DFT results

Calculations on a two-dimensional (2D) nanosheet of ordered W0.5Mo0.5Te2 with GLLB-SC yield a directional harmonic mean hole mass ⟨1/mh*⟩⁻¹ of 0.536 mₑ.
With DFT-PBE, we obtain for MgZn2Se3 in P3m1, #156 a directional harmonic mean hole mass ⟨1/mh*⟩⁻¹ of 0.300 mₑ, a Hill-averaged shear modulus GH of 20.27 GPa, a modulus of elasticity (Hill average) of 53.90 GPa, a C11 of 83.89 GPa and a C12 of 38.90 GPa.
Calculations on TiGe3O6 in P4/mmm, #123 with RPBE (remark: doubtful) yield a directional harmonic mean hole mass ⟨1/mh*⟩⁻¹ of 1.451 mₑ.
With DFT-r2SCAN, we obtain for a sheet of Mo2SeS3 a directional harmonic mean hole mass ⟨1/mh*⟩⁻¹ of 0.577 mₑ.
Calculations on ordered K0.5Li0.5Ta0.5Nb0.5O3 in R3, #146 with DFT-PBEsol (remark: doubtful) yield a directional harmonic mean hole mass ⟨1/mh*⟩⁻¹ of 2.159 mₑ.
With GLLB-SC, we obtain for SiWO5 in Pm (remark: doubtful) a directional harmonic mean hole mass ⟨1/mh*⟩⁻¹ of 5.765 mₑ.
Calculations on ordered ScIn0.5Al0.5O3 in R3, #146 (biaxially strained by -2% in the (0001) plane) with DFT (LDA) (remark: doubtful) yield a directional harmonic mean hole mass ⟨1/mh*⟩⁻¹ of 2.523 mₑ.
Calculations on ordered W0.5Mo0.5Se2 in C2/m, #12 ([010] axis strained uniaxially by -1.5%) with GFN1-xTB (tight binding) yield a directional harmonic mean hole mass ⟨1/mh*⟩⁻¹ of 1.173 mₑ, an E_strained − E_unstrained of 2.096 meV atom⁻¹ and a uniaxial stress (tension positive) of -2.380 GPa.
Calculations on La2YCu3O6 in C2/m, #12 with DFT (LDA) (remark: doubtful) yield a directional harmonic mean hole mass ⟨1/mh*⟩⁻¹ of 1.865 mₑ.
Calculations on BaPbSn2O6 in Amm2, #38 (biaxially strained by +1% in the (001) plane) with DFT-PBEsol (remark: doubtful) yield a directional harmonic mean hole mass ⟨1/mh*⟩⁻¹ of 1.438 mₑ.
With MS2, we obtain for WMoSe2Te2 in P3m1 (-1% biaxial strain in the (0001) plane) a directional harmonic mean hole mass ⟨1/mh*⟩⁻¹ of 1.337 mₑ.
Calculations on Mg2CdIn2SiO8 in Cm, #8 (biaxially strained by +0.8% in the (001) plane) with DFT-r2SCAN (remark: doubtful) yield a directional harmonic mean hole mass ⟨1/mh*⟩⁻¹ of 2.386 mₑ.
Calculations on ordered Cd0.6Zn0.4Se in R3m, #160 (biaxially strained by +0.5% in the (11-20) plane) with DFT-r2SCAN yield a directional harmonic mean hole mass ⟨1/mh*⟩⁻¹ of 0.296 mₑ, an E_strained − E_unstrained of 0.297 meV atom⁻¹ and a mean in-plane stress (negative in compression) of 0.461 GPa.
With DFT (LDA), we obtain for Cd5HgTe6 in P3m1 (remark: doubtful: the gap is so narrow that the bands may be inverted) a directional harmonic mean hole mass ⟨1/mh*⟩⁻¹ of 0.077 mₑ.
Calculations on ordered In0.25Ga0.75N in P-6m2, #187 (at the lattice parameters of InAl3N4) with DFT-r2SCAN yield a directional harmonic mean hole mass ⟨1/mh*⟩⁻¹ of 0.609 mₑ.
Calculations on Tl6TeO6 in R-3, #148 with DFT-PBE yield a directional harmonic mean hole mass ⟨1/mh*⟩⁻¹ of 0.989 mₑ.
Calculations on AuGaO3 in C2/c with WC (remark: doubtful) yield a directional harmonic mean hole mass ⟨1/mh*⟩⁻¹ of 1.019 mₑ.
Calculations on a sheet of Sb2Te3 with DFT-PBE (remark: doubtful) yield a directional harmonic mean hole mass ⟨1/mh*⟩⁻¹ of 1.077 mₑ.
With DFT-PBEsol, we obtain for InGa4As5 in I-4 (remark: doubtful: the gap is so narrow that the bands may be inverted) a directional harmonic mean hole mass ⟨1/mh*⟩⁻¹ of 0.041 mₑ.
With vdW-DF-cx, we obtain for Zn5S3SeTe in C222 a directional harmonic mean hole mass ⟨1/mh*⟩⁻¹ of 0.373 mₑ and an energy relative to the ordered Imm2 structure of -1.674 meV atom⁻¹.
With DFT-PBEsol, we obtain for CuInW2O8 in P2, #3 ([001] axis strained uniaxially by -2%) (remark: doubtful) a directional harmonic mean hole mass ⟨1/mh*⟩⁻¹ of 3.070 mₑ and a uniaxial stress (tension positive) of -3.577 GPa.
Calculations on NaLiHgTe2 in P-4m2 with WC yield a directional harmonic mean hole mass ⟨1/mh*⟩⁻¹ of 0.169 mₑ.
With DFT-PBEsol, we obtain for ZnCdSeTe in Pmm2 (-1% uniaxial strain along [010]) a directional harmonic mean hole mass ⟨1/mh*⟩⁻¹ of 0.157 mₑ, an E_strained − E_unstrained of 0.533 meV atom⁻¹ and a uniaxial stress (tension positive) of -0.565 GPa.
With PW91, we obtain for PbCdS2 in R3m, #160 (at a pressure of 4 GPa) a directional harmonic mean hole mass ⟨1/mh*⟩⁻¹ of 0.793 mₑ.
Calculations on ordered ZnS0.5Se0.25Te0.25 in Pmm2, #25 (biaxially strained by -1% in the (010) plane) with DFT-PBEsol (remark: doubtful) yield a directional harmonic mean hole mass ⟨1/mh*⟩⁻¹ of 0.275 mₑ.
With DFT-PBEsol, we obtain for SnSi5C6 in P3m1, #156 (biaxially strained by -2.4% in the (10-10) plane) a directional harmonic mean hole mass ⟨1/mh*⟩⁻¹ of 0.621 mₑ, an E_strained − E_unstrained of 20.80 meV atom⁻¹ and a mean in-plane stress (negative in compression) of -12.67 GPa.
Calculations on SrPbTi2O6 in P4/mmm with rSCAN (remark: doubtful) yield a directional harmonic mean hole mass ⟨1/mh*⟩⁻¹ of 1.416 mₑ.
Calculations on ZrSnSSe3 in P3m1 (-1.2% biaxial strain in the (0001) plane) with DFT-PBEsol yield a directional harmonic mean hole mass ⟨1/mh*⟩⁻¹ of 0.328 mₑ.
Calculations on Ta2O5 in Pmm2, #25 ([010] axis strained uniaxially by +1.5%) with optB88-vdW yield a directional harmonic mean hole mass ⟨1/mh*⟩⁻¹ of 1.799 mₑ.
With DFT-PBE, we obtain for ordered Hf0.5Zr0.25Ti0.25O2 in P2, #3 (+1.6% [001] uniaxial strain, lateral dimensions fixed) (remark: doubtful) a directional harmonic mean hole mass ⟨1/mh*⟩⁻¹ of 3.228 mₑ.
With LAK, we obtain for In2GaSb3 in Cm, #8 (remark: doubtful: the gap is so narrow that the bands may be inverted) a directional harmonic mean hole mass ⟨1/mh*⟩⁻¹ of 0.056 mₑ.
With DFT-PBE, we obtain for Sn3PO4F3 in R3, #146 (+1.6% [1-100] uniaxial strain, lateral dimensions fixed) (remark: doubtful) a directional harmonic mean hole mass ⟨1/mh*⟩⁻¹ of 4.162 mₑ.